Calculations on a (0 1 0)-oriented orthorhombic ordered Ga₀.₅Al₀.₅Sb surface (Pmc2₁, No. 26) (22.5 Å film) with r2SCAN yield an electron affinity of 4.0 eV.
Calculations on Hf4Zr4SiCN6 (P2/m) with r2SCAN (remark: doubtful: it includes the strain energy of another functional's geometry) yield a formation energy of -1.6 eV per atom.
Calculations on a slab cut parallel to the (112̄0) plane of CaSi₂ (about 8 Å thick, with Sr for the outermost Ca) with r2SCAN yield a calculated band gap of 0.0 eV.
Calculations on cubic AsGa with PBE yield a bulk modulus of 61 GPa. Measurements on it find a bulk modulus of 75 GPa (cubic).
With PBEsol, we obtain for a (1 0 0)-oriented tetragonal NTaV surface (P4/nmm, No. 129) (6.1 Å film) a calculated band gap of 0.0 eV.
Calculations on a (112̄0)-oriented rhombohedral CsF₆Nb surface (R3̄, No. 148) (8.0 Å film) with PET-MAD-S 1.6 (machine-learned potential) yield a surface energy of 0.1 J/m².
Calculations on the (110) surface of Co2CdSi (P4/mmm) (5.9 Å film) with PBEsol yield a density of states within about 0.2 eV of the Fermi level of 1.226 states/eV per atom.
Calculations on a two-dimensional crystal of monoclinic GaInSeTe (Cm, No. 8) (3 layers) with HSE06@PBE (remark: doubtful) yield an ionization energy of 5.5 eV.
With r2SCAN, we obtain for a (0 0 1)-oriented orthorhombic BFe surface (Cmcm, No. 63) (7.4 Å film) (remark: doubtful) a work function of 4.9 eV. In experiments on BFe (Pnma), the work function is 3.6 eV.
With rev-vdW-DF2, we obtain for a two-dimensional crystal of trigonal Ge₂SbScSe₅ (P3m1, No. 156) (1 layer) a hole mass (harmonic mean over directions) of 0.307 m_e.
Calculations on a (0 0 1)-oriented cubic IrSi surface (P2₁3, No. 198) (4.7 Å film) with HSE06 (remark: doubtful: the step to a band edge, which was taken from another method's bands, may not hold here) yield an ionization energy of 5.1 eV.
Calculations on hexagonal AlZr (P6̄m2, No. 187) with PBE yield a density of states within about 0.2 eV of the Fermi level of 1.145 states/eV per atom and a mean Fermi velocity of 3.500 10⁵ m/s.